- Pb2ZnO3 (lead zinc oxide) [Cmc21]: HSE06 formation energy -1.18 eV per atom
- Nb6PbTe (niobium lead telluride) [P4/nmm]: r2SCAN+rVV10 density 8.85 g/cm3, energy relative to competing phases 34 meV atom⁻¹, cohesive energy 5.85 eV per atom, Fermi-level density of states 0.94 per eV per atom